First-principles data

* Nb3CrC4 (Pm-3m), +1% biaxial strain in the (001) plane: DFT-PBEsol net magnetic moment 0.26 μB per atom
* Rb3K3Hg3TeSe2 (Imm2): DFT-PBEsol highest zone-centre vibration of the computed cell 123.0 cm⁻¹, energy of mixing from RbKHgTe and RbKHgSe in the F-43m structure -1.518 meV/atom
* LuScIn (P4/nmm): r2SCAN+SOC formation energy -0.40 eV per atom
* InGaTeS5 (P1): DFT-HSE06 calculated band gap 2.84 eV
* HfTaAsP (P-6m2): DFT-PBEsol bulk modulus 165 GPa
* Mg2CdZnTe4 (P-4m2): DFT-r2SCAN (remark: without LO-TO splitting) highest zone-center phonon frequency 290 cm⁻¹
* CdZr2Al (P4/mmm): DFT-PBEsol density of states within about 0.2 eV of the Fermi level 0.702 states/eV per atom, mean Fermi velocity 3.626 10⁵ m/s, shear modulus (Hill average) 48.44 GPa, Young's modulus (Hill average) 125.5 GPa, elastic constant C11 147.4 GPa, elastic constant C12 86.90 GPa
* delta-AuSn (P63/mmc), +0.5% uniaxial strain along [11-20]: DFT-r2SCAN (remark: doubtful: the k-mesh, or the interpolation on it, may be too coarse) energy relative to the unstrained cell 0.012 meV/atom, uniaxial stress, positive in tension 0.115 GPa